[r2SCAN] monoclinic In4LaNaNi4 (space group P2/m), (100) face (remark: on the Na side of (100), C next to In, La and Ni, O to In and Na): dissociative chemisorption energy of CO with fragments on neighbouring sites at the r²SCAN level = -0.67 eV
[r2SCAN] hexagonal Lu3MoSb2Y3 (space group P-62m): ρ_calc = 7.76 g/cm3, formation energy with respect to competing phases = -21 meV per atom, cohesive energy = 4.67 eV per atom, density of states at the Fermi energy = 0.37 per eV per atom